Simulation summary

Q: What does LAK on r2SCAN geometries give for an O atom (bonded to 3 In and 1 Ga; 2.96 Å from the defect) at an O vacancy (charge 0; the missing O was bonded to 3 In; nearest metals In at 1.8 Å, In at 1.9 Å, In at 2.3 Å, Ga at 3.2 Å and Zn at 3.6 Å) in reduced-density amorphous InGaZnO4 (ρ = 4.75 g cm⁻³) (remark: such values missed their lab check; a learned potential made the glass)?
A: The quadrupole coupling C_Q of ¹⁷O is 0.95 MHz.